Formula, Space group, Functional, Result
CaCu₁₆Cd₇Si₈S₃₂(111̄) surface, "Cm, #8", r2SCAN, surface energy 0.60 J/m²
Cu₂ZnSiSe₂S₂, "P1, #1", r2SCAN, binding energy of a hydrogen-like donor 28.5 meV; orbital radius of a hydrogen-like donor 26.0 Å; static permittivity that screens a point charge 9.7
Nb₃W₅, "R3̄m, #166", r2SCAN, bulk modulus 264 GPa
ErAgPb, "F4̄3m, #216", r2SCAN, density 10.47 g/cm³; states at Fermi level 0.126 per eV per atom
AgCuZnSiTeS₃(100) surface, "P1, #1", r2SCAN, surface energy 0.38 J/m²
TbRuCu, Imma, r2SCAN+rVV10, elongation of the equilibrium shape 1.07; flatness of the equilibrium shape 1.018; mean surface energy of the equilibrium shape 1.97 J/m²; formation energy of a 5 nm particle -0.065 eV per atom; sphericity of the equilibrium shape 0.97
Li₂Mg₂Ag₅, "I4/mmm, #139", r2SCAN, density 6.59 g/cm³; energy above competing phases 17 meV/atom; cohesive energy 2.49 eV/atom; states at Fermi level 0.30 per eV per atom
Sr₁₆SbSi₇O₃₂, "P1, #1", r2SCAN0, calculated band gap 3.25 eV